transition-state theory on rev-vdW-DF2//r²SCAN+rVV10 run on methylated amorphous SiO2 (a model of SiOCH), with 2.8 Si-CH3 and 1.4 OH per nm², reaction O-H* + CoCp(CO)2 → O-Co(CO)2* + CpH (CoCp(CO)2 = dicarbonyl(cyclopentadienyl)cobalt) at a full inhibitor layer of acetic acid (bound by AcOH + OH* → C2H3O2* + H2O; 0.7 per nm²), 1.45 nm² cell, gas at 10 Pa (remark: not checked against measurements; one patch of a glass that a learned potential made; the slab may have a lower form; with estimated vibrations) finished: log10 of the net turnover frequency in s⁻¹ at 150 °C, neglecting competing reactions = -22.3, log10 of the net turnover frequency in s⁻¹ at 250 °C, neglecting competing reactions = -18.2, log10 of the net turnover frequency in s⁻¹ at 350 °C, neglecting competing reactions = -15.4